DFT results

[optB88-vdW//rev-vdW-DF2] the reaction CO* → C* + O* on Ir(111) precovered with 3.9 CO per nm², 1.03 nm² cell (remark: not checked against measurements): reaction energy at infinite separation of the adsorbed species = 1.30 eV
[RPBE//rev-vdW-DF2] surface dissociation step Hf(NH2)Cl2* + * → Hf(NH)Cl2* + H* on Hf/N-terminated HfN(100) (remark: this method puts whole depositions too far uphill): reaction energy at infinite separation of the adsorbed species = -0.44 eV
[rev-vdW-DF2//r2SCAN+rVV10] (2×1) Ge(100) with H on every dimer atom, one each, etch step (*Ge)GeBr3 + Br(g) → *Ge• + GeBr4(g) (Br• breaking the last Ge-Ge back bond; once the site has reacted with 2 HBr), cell area 1.28 nm² (remark: not checked against measurements; its electronic state is in doubt; without the halogen atom's spin-orbit coupling): reaction energy to the adsorbed products, referenced to the separated reactants, excluding desorption = -1.60 eV
[r2SCAN+rVV10//rev-vdW-DF2] Al(C2H5)3Br* → Al(C2H5)2Br* + C2H5* on D0₂₃ ZrAl3(110) (Al-terminated) (remark: this method puts whole depositions too far uphill): reaction energy at infinite separation of the adsorbed species = -0.73 eV
[r2SCAN+rVV10//rev-vdW-DF2] reaction Ru(CH2CHCHCH2)(PhEt)* + O* → Ru(CH2CHCHCH2)* + cyclo[C(CH2CH3)(O)CHCHCHCHCH]* on Ru(0001), PhEt: ethylbenzene (remark: this method puts whole depositions too far uphill; a bond is so stretched that an adsorbate may be little more than its pieces): reaction energy at infinite separation of the adsorbed species = 0.46 eV
[rev-vdW-DF2//r2SCAN+rVV10] Pd(111) with 3.8 Cl/nm² on the terrace, etch step *PdCl + *Cl → PdCl2(g) (the Pd is an adatom, and takes Cl from the terrace), cell area 1.05 nm² (remark: not checked against measurements; its electronic state is in doubt; the open-shell product is less sure): ΔE_rxn including desorption of the products = 3.12 eV, E_des(product) = 3.52 eV, E_des (from the most stable adsorbed form found) = 3.66 eV
[RPBE//r2SCAN+rVV10] hydroxylated β-Ga2O3(010) surface (5.8 terminal OH nm⁻², 5.8 bridging OH nm⁻²), reaction O-H* + Ta(NMe2)5 → O-Ta(NMe2)4* + HNMe2 (first ligand exchange), surface supercell of 1.37 nm² (remark: not checked against measurements; other bonds change too): ΔE_rxn from the separated reactants to the separated products = 0.92 eV, reaction energy to the adsorbed product state, referenced to the separated reactants, before desorption = 1.16 eV, energy required to desorb the gaseous product = -0.24 eV
[ωB97M-V//r2SCAN+rVV10] amorphous SiO2 with 1.4 free OH per nm², ligand transfer O* + PF5 → O-PF4* + F*, which hands F to a top Si atom (originally bonded to 4 O), 1.45 nm² cell (remark: not checked against measurements; one patch of a glass that a learned potential made; other bonds change too; the site is in a strained three-membered ring; the surface is metastable, as it has a lower form): reaction energy ΔE_r from the isolated reactants to the product = -2.11 eV
[RPBE//rev-vdW-DF2] reaction Cu(CH3C(O)CHC(CH2)O)(acac)* → Cu(acac)* + CH3C(O)CHC(CH2)O* on Al/Cu-terminated η2-CuAl(001) (axes b < c < a), acac: acetylacetonate (remark: this method puts whole depositions too far uphill): reaction energy at infinite separation of the adsorbed species = -0.78 eV
[optB88-vdW//rev-vdW-DF2] the reaction Al(N(CH3)2)* → Al* + N(CH3)2* on Al/Rh-terminated RhAl(110) precovered with 5.9 P per nm², 1.01 nm² cell (remark: this method puts whole depositions too far uphill; the surface itself rearranges): reaction energy at infinite separation of the adsorbed species = 1.04 eV
[RPBE//rev-vdW-DF2] reaction Al(C2H5)* → Al* + C2H5* on Al-terminated Al3Ti(110) precovered with 10.7 C per nm², A = 1.4 nm² (remark: this method puts whole depositions too far uphill; the surface itself rearranges; the layer rearranges into a lower form than its reference; the layer has a lower arrangement that the search missed; may include a further rebuilding of the surface): reaction energy at infinite separation of the adsorbed species = 0.00 eV
[RPBE//rev-vdW-DF2] reaction Co(tmeda)Cl2* → Co(CH3N(CH3)CH2CHN(CH3)CH3)Cl2* + H* on Si-terminated CoSi2(111), tmeda: tetramethylethylenediamine (remark: this method puts whole depositions too far uphill; a bond is so stretched that an adsorbate may be little more than its pieces): reaction energy at infinite separation of the adsorbed species = 0.11 eV
[rev-vdW-DF2] reaction Ni(iPr-amd)* + H* → Ni* + HiPr-amd* on Al-terminated Ni2Al3(10-11), HiPr-amd: N,N'-diisopropylacetamidine, iPr-amd: N,N'-diisopropylacetamidinate (remark: this method puts whole depositions too far uphill): reaction energy at infinite separation of the adsorbed species = 0.46 eV
[rev-vdW-DF2] surface reaction SiHCl3_ad → SiHCl2_ad + Cl_ad on Si-terminated MoSi2(112) (tetragonal phase) in the presence of 19.4 coadsorbed Mo per nm², A = 1.24 nm² (remark: not checked against measurements; an adsorbed state may be short-lived; it may split as it lands; the surface itself rearranges; the layer rearranges into a lower form than its reference; a pose with a barely broken bond is lower): reaction energy at infinite separation of the adsorbed species = -3.45 eV
[r2SCAN+rVV10//rev-vdW-DF2] the reaction AlI* → Al* + I* on Al/Ir-terminated IrAl(110) precovered with 7.8 Cl per nm², 1.02 nm² cell (remark: this method puts whole depositions too far uphill; the layer rearranges into a higher form than its reference, and a lower one may exist; the surface itself rearranges; an adsorbed state may be short-lived): reaction energy at infinite separation of the adsorbed species = 3.63 eV
[optB88-vdW//rev-vdW-DF2] cleavage of SiH2I2* into SiHI2* + H* on a Mo3Si(110) slab terminated by Si and pre-covered by 3.7 PF3 per nm², A = 1.35 nm² (remark: not checked against measurements; the layer rearranges into a higher form than its reference, and a lower one may exist; an adsorbed state may be short-lived): reaction energy at infinite separation of the adsorbed species = -0.41 eV
[RPBE//rev-vdW-DF2] dissociation of adsorbed CHCHCCCHCHCC into adsorbed CCHCCCHCHCC and H on Rh(100) (remark: not checked against measurements): reaction energy at infinite separation of the adsorbed species = 0.15 eV
[rev-vdW-DF2] Ru(CH3)Cl3* + H* → RuCl3* + CH4* on RuAl(110) (Al/Ru termination) (remark: this method puts whole depositions too far uphill): reaction energy at infinite separation of the adsorbed species = 0.62 eV
[HSE06-D3(BJ)//r2SCAN+rVV10] LiF(100), ligand transfer F* + Al(NMe2)3 → NMe2* + AlF(NMe2)2, which hands NMe2 to a top Li atom (originally bonded to 5 F), 1.18 nm² cell (remark: not checked against measurements; a surface atom is also pulled from its site; the product has a lower form): ΔE_rxn (separated reactants → separated products) = 2.57 eV, E_des(product) = 2.35 eV
[optB88-vdW//rev-vdW-DF2] the reaction AlH(CH3)2* → AlH(CH3)* + CH3* on Al/Co-terminated CoAl(110) precovered with 14.3 Al per nm², 0.91 nm² cell (remark: this method puts whole depositions too far uphill; it may split as it lands): reaction energy at infinite separation of the adsorbed species = -0.22 eV
[HSE06-D3(BJ)//r2SCAN+rVV10] hydroxylated wurtzite ZnO(0001) with 5.6 bridging OH/nm², reaction OH* + N2H4 → NHNH2* + H2O (surface group's replacement), surface supercell of 1.08 nm² (remark: not checked against measurements; the polar slab has an unscreened field): energy change from the separated reactants to the separated products, at the energetically preferred site found = -0.46 eV
[optB88-vdW//rev-vdW-DF2] the reaction HfCpCl2* → HfCl2* + (Cp)* on Si-terminated HfSi(210) (axes b < c < a) (remark: this method puts whole depositions too far uphill): reaction energy at infinite separation of the adsorbed species = 0.84 eV
[optB88-vdW//rev-vdW-DF2] the reaction SiF2I2* → SiFI2* + F* on Si-terminated ZrSi2(021) (axes c < a < b) (remark: not checked against measurements): reaction energy at infinite separation of the adsorbed species = -0.89 eV
[optB88-vdW//rev-vdW-DF2] reaction CHC* → C2* + H* on Ru/Si-terminated CsCl-type RuSi(110) precovered with 14.4 Si per nm², A = 0.97 nm² (remark: not checked against measurements; an adsorbed state may be short-lived; the surface itself rearranges): reaction energy at infinite separation of the adsorbed species = 0.60 eV